DFT results

At the DFT-PBEsol level, the point defect Au_Cu in elpasolite K2NaCuF6 (1 in 4) shows a unit-cell edge length a of 8.314 Å, an average nearest-neighbor distance at the 6-coordinate dopant site of 2.069 Å and a change in cell volume per atom of 3.070 %.
At the optB86b-vdW level, HfMoGe (Pnma) shows a calculated band-gap energy of 0.00 eV.
According to DFT-PBEsol, the neutral point defect v_Mo in TaVMoC2 (R3m) (35-atom cell) has an electronic DOS in a window of about ±0.4 eV centered on the Fermi energy of 0.522 states/eV per atom.
According to DFT (r2SCAN), YPt2Al3 (P-3m1) (remark: doubtful) has an electronic DOS in a window of about ±0.4 eV centered on the Fermi energy of 0.354 states/eV per atom.
At the PET-OMat-S (machine-learned potential) level, Ni5Ge (C2/m) shows an enthalpy of formation of -0.16 eV per atom.
According to hybrid DFT (HSE06), the point defect Ta_Sn in D019 Ti3Sn (1 in 6) has an electronic DOS in a window of about ±0.4 eV centered on the Fermi energy of 0.713 states/eV per atom.
At the PET-MAD-S 1.6 (machine-learned potential) level, the neutral point defect V_Y (next to 4 Pd and 4 Zn) in Y3Pd2Zn (P-3m1) (36-atom cell, from the pure elements) shows a defect formation enthalpy ΔHf of 1.81 eV.
At the rMS-RPBEl level, the MgZrPtPd (110) surface (F-43m) (13.7 Å film) shows a calculated band-gap energy of 0.00 eV.
According to PET-OMat-S+D3(BJ) (machine-learned potential), Ga2TeS (P6_3mc) has an enthalpy of formation of -0.45 eV per atom.
At the TPSS level, the Al5PAsSb3 (11-20) surface (R3m) (8.4 Å film) shows a calculated band-gap energy of 0.95 eV.
At the MS-PBEl level, the point defect Pb_Sn in In7Sn2 (P-31m) (1 in 6) shows an electronic DOS in a window of about ±0.4 eV centered on the Fermi energy of 0.465 states/eV per atom.
According to DFT-PBEsol, the (001) surface of SnNb2O6 (C2/c) (11.1 Å film) has an electron affinity of 4.59 eV.
According to PET-MAD-S 1.6 (machine-learned potential), La4SnSe3 (I4/mmm) has an atomic volume of 30.4 Å³/atom.
According to DD-RSH-CAM, Ga3P2As (P3m1) has a calculated widest DOS gap near the Fermi level EF of 1.843 eV and a calculated E_LUMO − E_HOMO of 1.843 eV.
At the r²SCAN+rVV10 level, the (10-10) surface plane of barium cuprate (BaCuO2) (P3_121) (6.5 Å film) shows a VBM depth below vacuum of 2.85 eV.
At the PBEsol+DMFT level, the (100) surface of Ti2C (Pnma) (5.0 Å film) shows a maximum PM-phase persistent d-shell moment of 0.207 Bohr magnetons and a maximum short-time (τ = 0) d-shell moment of 1.608 Bohr magnetons.
According to MS1, Zn4HgSeTe4 (P1) (remark: doubtful: it includes the strain energy of another functional's geometry) has an enthalpy of formation of -0.43 eV per atom.
According to DFT (r2SCAN), the point defect Sr_Ca in Ca2IrPd3Sn4 (P-4m2) (1 in 8) has an electronic DOS in a window of about ±0.4 eV centered on the Fermi energy of 0.440 states/eV per atom.
According to DFT-PBEsol, the neutral point defect Zr_Nb in ZrNbN2 (P6_3mc) (32-atom cell, from the pure elements) has a defect formation enthalpy ΔHf of -1.28 eV.
According to N12, the point defect Sr_Y in yttrium pentaphosphide (YP5) (P2_1/m) (1 in 6) has a calculated E_LUMO − E_HOMO of 0.000 eV.
At the mBEEF level, the point defect Ta_Sc (next to 3 N) in Sc8CN3 (R-3m) (1 in 16) shows an electronic DOS in a window of about ±0.4 eV centered on the Fermi energy of 0.565 states/eV per atom.
At the hybrid DFT (HSE06) level, HfTi3Cr2Si4 (Amm2) shows an atomic volume of 14.4 Å³/atom.
According to DFT-PBEsol, the neutral point defect O_i in Cu2In (Cmcm) (36-atom cell) has an electronic DOS in a window of about ±0.4 eV centered on the Fermi energy of 0.282 states/eV per atom.
According to rVV10, a sheet of ZrVSe4 (P2/m) (1 layer) has a magnetic moment per atom of 0.19 Bohr magnetons per atom.
According to DFT (LDA), Ba2Al3GaSe8 (Pm) has a directionally averaged hole effective mass (harmonic mean) of 0.812 m₀.
At the DFT-PBEsol level, MgYNi2Si2 (P-3m1) shows an electronic DOS in a window of about ±0.2 eV centered on the Fermi energy of 0.522 states/eV per atom, a G_Hill of 68.27 GPa, a polycrystalline Young's modulus (Hill) of 172.5 GPa, an elastic constant C11 of 246.4 GPa, an elastic constant C12 of 85.52 GPa and an elastic constant C13 of 67.61 GPa.
At the DFT (r2SCAN) level, the point defect Cd_In (site 2 of 2) in In2GaP3 (P2_1) (1 in 8) shows a calculated widest DOS gap near the Fermi level EF of 1.122 eV and a calculated E_LUMO − E_HOMO of 0.000 eV.
According to DFT-PBEsol, a (001) film of CmAs (about 12 Å thick, with Y for the outermost Cm) has a magnetic moment per atom of 1.75 Bohr magnetons per atom.
At the WC level, Al4SbTe3 (I4/mmm) shows an electronic DOS in a window of about ±0.4 eV centered on the Fermi energy of 0.329 states/eV per atom.
According to rev-vdW-DF2, a neutral Sr vacancy (site 2 of 4) in Sr6IrRh (Amm2) (24-atom cell, from the pure elements) (remark: doubtful: it includes the strain energy of another functional's geometry) has a defect formation enthalpy ΔHf of 2.09 eV.
According to DFT (r2SCAN), Sr2Au4InSi3 (P-4m2) has a unit-cell edge length a of 4.390 Å and a cell parameter along the c axis of 10.91 Å.
According to SG4, the point defect P_N in Zr6CN (P-31c) (1 in 4) has an electronic DOS in a window of about ±0.4 eV centered on the Fermi energy of 0.905 states/eV per atom.